{"compound": "OH⁻ attack on a Si(OSiH3)(OH)F-OSiH3 cluster representing SiO2 with Si–O bond rupture in aqueous medium", "system": "explicit solvation by 3 further H2O, 1 mol dm⁻³ etchant, by an associative mechanism", "method": "PBE0-D3(BJ)/SMD//B3LYP-D4", "remark": "this method missed its lab check", "Gibbs free energy of activation ΔG‡ at 25 °C for the greatest climb from the reactants or any previously reached minimum [kJ/mol]": 63.4, "log10 k (Eyring, per bond, k in s⁻¹, 25 °C, 1 M etchant)": 1.7}
{"compound": "aqueous cleavage of the Si-O bond of Si(CH3)-O at a corner of the cage Si4O6, whose other corners bear H (a cluster model of a low-k organosilicate) by water", "system": "neat H₂O, direct path not via an adduct, 3 added explicit H₂O", "method": "ωB97M-V/SMD//B3LYP-D4", "remark": "this method missed its lab check", "Gibbs free energy of activation ΔG‡ at 25 °C for the greatest climb from the reactants or any previously reached minimum [kJ/mol]": 84.6, "log10(k_Eyring/s⁻¹) per bond at 25 °C in pure water": -2.0}
{"compound": "F⁻-mediated splitting of Ge(SiH3)2F-SiH3 (SiGe model cluster) at its Ge–Si bond under aqueous conditions", "system": "direct mechanism with no adduct intermediate, 3 additional explicit waters, etchant concentration 1 mol/L", "method": "r²SCAN-D4/SMD//B3LYP-D4", "remark": "this method missed its lab check; ωB97M-V's barriers for Ge and SiGe are far above those from measured etch rates", "Gibbs free energy of activation ΔG‡ at 25 °C for the greatest climb from the reactants or any previously reached minimum [kJ/mol]": 135.9, "log10 k (Eyring, per bond, k in s⁻¹, 25 °C, 1 M etchant)": -11.0}
{"compound": "the aqueous cleavage of the Si-N bond of Si(NH2)3-NHSiH3 (a cluster model of silicon nitride) by HF", "system": "3 further explicit waters, etchant at 1 mol/L, associative path", "method": "ωB97M-V/C-PCM//B3LYP-D4", "remark": "this method missed its lab check; probably overstates the barrier, as another protonated group would leave first; ωB97M-V's Si-N barriers are far below those from measured etch rates", "Gibbs free energy of activation ΔG‡ at 25 °C for the greatest climb from the reactants or any previously reached minimum [kJ/mol]": 64.2, "log10 k (Eyring, per bond, k in s⁻¹, 25 °C, 1 M etchant)": 1.5}
{"compound": "aqueous cleavage of the Ga-O bond of Ga(OH)2(H2O)-OSn(OH)3 (a cluster model of an oxide of In, Ga, Zn or Sn, such as IGZO or ITO) by acid hydrolysis with H3O⁺", "system": "explicit solvation by 3 extra waters, 1 molar etchant, hydrolytic mechanism", "method": "LC-ωPBE-D3(BJ)/SMD//B3LYP-D4", "remark": "this method missed its lab check; the metal has fewer neighbors than in many solids, so may react far more easily than its film; the metal may hold too few waters; ωB97M-V's barriers on metals are below measured ones; forms with a further bridge, which can be much lower, were left out", "Gibbs free energy of activation ΔG‡ at 25 °C for the greatest climb from the reactants or any previously reached minimum [kJ/mol]": 48.0, "log10 k (Eyring, per bond, k in s⁻¹, 25 °C, 1 M etchant)": 4.4}
{"compound": "Si–O bond-breaking reaction of water with SiF3-OSiH3 (a cluster mimicking SiO2) promoted by F⁻(aq)", "system": "3 extra explicit H2O, [etchant] = 1 M, associative alternative to the lowest pathway found", "method": "PBE0-D3(BJ)/SMD//B3LYP-D4", "remark": "this method missed its lab check; rough, as a constrained structure stands in for a saddle", "Gibbs free energy of activation ΔG‡ at 25 °C for the greatest climb from the reactants or any previously reached minimum [kJ/mol]": 57.6}
{"compound": "the aqueous cleavage of the Si-O bond of Si(CH3)3-OSi(OH)3 (a cluster model of a silylated oxide or low-k film) by HO2⁻ (keeping its O-O bond)", "system": "3 further explicit waters, etchant at 1 mol/L, associative path", "method": "r²SCAN-D4/SMD//B3LYP-D4", "remark": "this method missed its lab check", "Gibbs free energy of activation ΔG‡ at 25 °C for the greatest climb from the reactants or any previously reached minimum [kJ/mol]": 82.0, "log10 k (Eyring, per bond, k in s⁻¹, 25 °C, 1 M etchant)": -1.6}
{"compound": "AcOOH oxidation in aqueous medium of the Si–Ge bond in a cluster mimicking SiGe beneath a native oxide film (Si(OSiH3)3-GeH3)", "system": "3 additional explicit water molecules, 1 M etchant, stepwise oxidation", "method": "r²SCAN-D4/SMD//B3LYP-D4", "remark": "this method missed its lab check; ωB97M-V's barriers for Ge and SiGe are far above those from measured etch rates", "Gibbs free energy of activation ΔG‡ at 25 °C for the greatest climb from the reactants or any previously reached minimum [kJ/mol]": 59.1, "log10 k (Eyring, per bond, k in s⁻¹, 25 °C, 1 M etchant)": 2.4}
{"compound": "Hf-O bond-breaking reaction in wet etching of Hf silicate by aqueous HF (cluster model HfF3-OSi(OH)3)", "system": "3 additional explicit water molecules, 1 M etchant, alternative to the lowest pathway found, incoming group binds to the metal first", "method": "r²SCAN-D4/SMD//B3LYP-D4", "remark": "this method missed its lab check; the metal has fewer neighbors than in many solids, so may react far more easily than its film; the metal may hold too few waters; ωB97M-V's barriers on metals are below measured ones; forms with a further bridge, which can be much lower, were left out", "Gibbs free energy of activation ΔG‡ at 25 °C for the greatest climb from the reactants or any previously reached minimum [kJ/mol]": 47.5}
{"compound": "Si-O bond-breaking step in wet etching of low-k SiCOH (modeled by the Si(CH3)(OH)2-OSi(OH)3 cluster) by aqueous HF2⁻", "system": "3 extra explicit H2O, [etchant] = 1 M, associative alternative to the lowest pathway found", "method": "ωB97M-V/C-PCM//B3LYP-D4", "remark": "this method missed its lab check", "Gibbs free energy of activation ΔG‡ at 25 °C for the greatest climb from the reactants or any previously reached minimum [kJ/mol]": 50.8}
{"compound": "aqueous cleavage of the Si-N bond of Si(NH2)3-NHSiH3 (a cluster model of silicon nitride) by acetic acid", "system": "3 extra explicit H2O, [etchant] = 1 M, associative alternative to the lowest pathway found", "method": "ωB97M-V/C-PCM//B3LYP-D4", "remark": "this method missed its lab check; ωB97M-V's Si-N barriers are far below those from measured etch rates", "Gibbs free energy of activation ΔG‡ at 25 °C for the greatest climb from the reactants or any previously reached minimum [kJ/mol]": 104.5}
{"compound": "Si–Si bond breaking by HF attack on Si(SiH3)F2-SiH3 in water (cluster model for Si)", "system": "explicit solvation by 4 further H2O, 1 mol dm⁻³ etchant, by an associative mechanism", "method": "DLPNO-CCSD(T)/CBS//B3LYP-D4 plus ωB97M-V/SMD solvation", "remark": "this method missed its lab check", "Gibbs free energy of activation ΔG‡ at 25 °C for the greatest climb from the reactants or any previously reached minimum [kJ/mol]": 77.4, "log10 k (Eyring, per bond, k in s⁻¹, 25 °C, 1 M etchant)": -0.8}
{"compound": "H3O⁺-assisted cleavage of the Si–O bond by HF in water for the Si(OH)F2-OSi(OH)3 cluster model of SiO2", "system": "3 additional explicit water molecules, 1 M preassociated etchant, alternative associative pathway, not the lowest path found", "method": "ωB97M-V/SMD//B3LYP-D4", "remark": "this method missed its lab check", "Gibbs free energy of activation ΔG‡ at 25 °C for the greatest climb from the reactants or any previously reached minimum [kJ/mol]": 46.6}
{"compound": "breaking of the silicon-silicon bond in Si(SiH3)(OH)2-SiH3 (a molecular model of silicon) by the NH2O⁻ ion in water", "system": "explicit solvation by 3 further H2O, 1 mol dm⁻³ etchant, by an associative mechanism", "method": "LC-ωPBE-D3(BJ)/SMD//B3LYP-D4", "remark": "this method missed its lab check", "Gibbs free energy of activation ΔG‡ at 25 °C for the greatest climb from the reactants or any previously reached minimum [kJ/mol]": 39.2, "log10 k (Eyring, per bond, k in s⁻¹, 25 °C, 1 M etchant)": 5.9}
{"compound": "H3O⁺-assisted cleavage of the Zr–O bond by HF in water for the ZrF3-OZr(OH)3 cluster model of ZrO2", "system": "explicit solvation by 3 further H2O, 1 mol/L etchant with its constituents already together, a pathway other than the lowest identified, initiated by coordination of the new group to the metal", "method": "ωB97M-V/SMD//B3LYP-D4", "remark": "this method missed its lab check; the metal has fewer neighbors than in many solids, so may react far more easily than its film; the metal may hold too few waters; ωB97M-V's barriers on metals are below measured ones; forms with a further bridge, which can be much lower, were left out", "Gibbs free energy of activation ΔG‡ at 25 °C for the greatest climb from the reactants or any previously reached minimum [kJ/mol]": 59.7}
{"compound": "the aqueous cleavage of the Si-C bond of Si(OH)3-CH2SiH3 (a cluster model of SiC or SiCO) by HF", "system": "no further explicit waters, etchant at 1 mol/L, a second alternative to the lowest path found, dissociative path", "method": "LC-ωPBE-D3(BJ)/SMD//B3LYP-D4", "remark": "this method missed its lab check", "Gibbs free energy of activation ΔG‡ at 25 °C for the greatest climb from the reactants or any previously reached minimum [kJ/mol]": 160.8}
{"compound": "Si-H cleavage reaction between F⁻(aq) and the Si(GeH3)(OH)2-H cluster model of SiGe", "system": "3 extra explicit H2O, [etchant] = 1 M, associative alternative to the lowest pathway found", "method": "PBE0-D3(BJ)/SMD//B3LYP-D4", "remark": "this method missed its lab check", "Gibbs free energy of activation ΔG‡ at 25 °C for the greatest climb from the reactants or any previously reached minimum [kJ/mol]": 68.7}
{"compound": "aqueous cleavage of the Si-O bond of Si(OH)3-OAs(OH)2 (a cluster model of arsenic-doped oxide) by acid hydrolysis with H3O⁺", "system": "explicit solvation by 3 further H2O, 1 mol dm⁻³ etchant, by an associative mechanism", "method": "ωB97M-V/SMD//B3LYP-D4", "remark": "this method missed its lab check; probably too high, as the hydronium must stay beside the bond", "Gibbs free energy of activation ΔG‡ at 25 °C for the greatest climb from the reactants or any previously reached minimum [kJ/mol]": 78.0, "log10 k (Eyring, per bond, k in s⁻¹, 25 °C, 1 M etchant)": -0.9, "Eyring log(k_2/M⁻¹ s⁻¹) per bond at 25 °C and infinite dilution": -0.9}
{"compound": "the aqueous oxidation of the Si-Si bond of SiH2(OH)-SiF3 (a cluster model of silicon) by HO2⁻", "system": "3 further explicit waters, etchant at 1 mol/L, an alternative to the lowest path found, multistep oxidation", "method": "LC-ωPBE-D3(BJ)/SMD//B3LYP-D4", "remark": "this method missed its lab check", "Gibbs free energy of activation ΔG‡ at 25 °C for the greatest climb from the reactants or any previously reached minimum [kJ/mol]": 55.2}
{"compound": "F⁻-induced Ge–O bond scission of Ge(OH)3-OH in water", "system": "explicit solvation by 3 further H2O, 1 mol dm⁻³ etchant, by an associative mechanism", "method": "r²SCAN-D4/SMD//B3LYP-D4", "remark": "this method missed its lab check", "Gibbs free energy of activation ΔG‡ at 25 °C for the greatest climb from the reactants or any previously reached minimum [kJ/mol]": 52.1, "log10 k (Eyring, per bond, k in s⁻¹, 25 °C, 1 M etchant)": 3.7}
{"compound": "attack of aqueous F⁻ that breaks the Si–Si bond of the SiGe cluster model Si(GeH3)(SiH3)(OH)-SiH3", "system": "explicit solvation by 3 further H2O, 1 mol dm⁻³ etchant, by an associative mechanism", "method": "ωB97M-V/C-PCM//B3LYP-D4", "remark": "this method missed its lab check", "Gibbs free energy of activation ΔG‡ at 25 °C for the greatest climb from the reactants or any previously reached minimum [kJ/mol]": 58.1, "log10 k (Eyring, per bond, k in s⁻¹, 25 °C, 1 M etchant)": 2.6}
{"compound": "aqueous cleavage of the Sn-O bond of Sn(OH)3-OZn(OH)(H2O)2 (a cluster model of an oxide of In, Ga, Zn or Sn, such as IGZO or ITO) by acid hydrolysis with H3O⁺", "system": "explicit solvation by 3 extra waters, 1 molar etchant, hydrolytic mechanism", "method": "PBE0-D3(BJ)/SMD//B3LYP-D4", "remark": "this method missed its lab check; the metal has fewer neighbors than in many solids, so may react far more easily than its film; the metal may hold too few waters; ωB97M-V's barriers on metals are below measured ones; forms with a further bridge, which can be much lower, were left out", "Gibbs free energy of activation ΔG‡ at 25 °C for the greatest climb from the reactants or any previously reached minimum [kJ/mol]": 66.0, "log10 k (Eyring, per bond, k in s⁻¹, 25 °C, 1 M etchant)": 1.2}
{"compound": "reaction in which Br2 in water oxidizes the indium–antimony bond of the InSb model cluster InCl2(H2O)-SbH2", "system": "+3 explicit H2O, 1 M etchant, 1-step oxidation", "method": "ωB97M-V/C-PCM//B3LYP-D4", "remark": "this method missed its lab check; rough, as its top isn't a saddle; B3LYP-D4 and ωB97M-V disagree, so the saddle may be misplaced; the metal has fewer neighbors than in many solids, so may react far more easily than its film; the metal may hold too few waters; ωB97M-V's barriers on metals are below measured ones", "Gibbs free energy of activation ΔG‡ at 25 °C for the greatest climb from the reactants or any previously reached minimum [kJ/mol]": 55.2, "log10 k (Eyring, per bond, k in s⁻¹, 25 °C, 1 M etchant)": 3.1}
{"compound": "aqueous cleavage of the Si-O bond of Si(OH)2-O in the ring Si(OH)2O(Si(OH)2O)2 (a cluster model of strained SiO2) by HF2⁻", "system": "3 extra explicit H2O, [etchant] = 1 M, associative alternative to the lowest pathway found", "method": "PBE0-D3(BJ)/SMD//B3LYP-D4", "remark": "this method missed its lab check; a structure keeps a stray imaginary mode", "Gibbs free energy of activation ΔG‡ at 25 °C for the greatest climb from the reactants or any previously reached minimum [kJ/mol]": 57.2}